DFT results

* ZrMo3 (P4/mmm): r2SCAN meta-GGA mean Bader charge (Zr) 1.10 e, mean Bader charge (Mo) -0.37 e
* intermetallic YMg<sub>2</sub>Pd<sub>9</sub> (P4/mmm): r2SCAN meta-GGA mean Bader charge (Y) 1.74 e, mean Bader charge (Mg) 1.62 e, mean Bader charge (Pd) -0.55 e
* yttrium nickel fluoride YNiF<sub>6</sub> (P-1): r2SCAN+U mean Bader charge (Y) 2.44 e, mean Bader charge (Ni) 1.80 e, mean Bader charge (F) -0.71 e
* Cr<sub>2</sub>Cs<sub>3</sub>HO<sub>8</sub> (C2/c): r2SCAN meta-GGA mean Bader charge (Cs) 0.91 e, mean Bader charge (Cr) 2.17 e, mean Bader charge (O) -0.96 e, mean Bader charge (H) 0.63 e
* intermetallic Ti<sub>2</sub>RhAuAl<sub>2</sub> (P-6m2): r2SCAN meta-GGA mean Bader charge (Ti) 1.25 e, mean Bader charge (Rh) -2.74 e, mean Bader charge (Au) -2.65 e, mean Bader charge (Al) 1.45 e
* intermetallic La<sub>3</sub>MgGa<sub>2</sub> (P-3m1): r2SCAN meta-GGA mean Bader charge (La) 1.06 e, mean Bader charge (Mg) 0.04 e, mean Bader charge (Ga) -1.61 e
* chromium nickel antimonide CrNi<sub>3</sub>Sb<sub>4</sub> (P-3m1): r2SCAN meta-GGA mean Bader charge (Cr) 0.75 e, mean Bader charge (Ni) -0.22 e, mean Bader charge (Sb) -0.02 e
* CsLuO<sub>8</sub>Te<sub>3</sub> (R-3): r2SCAN meta-GGA mean Bader charge (Cs) 0.89 e, mean Bader charge (Lu) 2.30 e, mean Bader charge (Te) 2.35 e, mean Bader charge (O) -1.28 e